1. a single W adatom on W(110) with Pd in a quarter of its top layer: r2SCAN+rVV10 (remark: the added element's arrangement is assumed) minimum adatom–W distance in the ground-state adsorption geometry 2.42 Å, Δz from the clean surface's topmost atom, at the most stable binding site 1.73 Å, Bader partial charge at the energetically preferred site -0.09 e, adatom spin moment magnitude (Hirshfeld) at the preferred adsorption site 0.00 Bohr magnetons